First-principles data

When VTa (P4/nmm, tetragonal) is calculated with HSE06, the ΔEf is 0.03 eV per atom.
We ran MACE-MPA-0 (machine-learned potential) on SrPbAlNbO6 (F-43m) and found that its ΔEf is -2.68 eV per atom.
When ZrVW (Imma, orthorhombic) is calculated with optB88-vdW (remark: doubtful: it includes the strain energy of another functional's geometry), the ΔEf is -0.10 eV per atom.
When D019 La3Al is calculated with SCAN (remark: doubtful: it includes the strain energy of another functional's geometry), the ΔEf is -0.26 eV per atom.